DFT-PBEsol predicts that hexagonal AgCuBa₂Sb₂ (P-6m2) (under uniaxial strain of +1% in the [11-20] direction) has an elastic strain energy of 0.608 meV atom⁻¹ and a uniaxial tensile stress (negative in compression) of 0.788 GPa.

DFT-r2SCAN gives rhombohedral Zn₆PbTe₇ (R3m) a ρ_calc of 5.771 g/cm³, a mean NN distance of 2.680 Å, a unit-cell parameter a of 4.349 Å, a cell parameter along the c axis of 78.67 Å and a mean Pb-site bond distance (CN = 4) of 3.126 Å.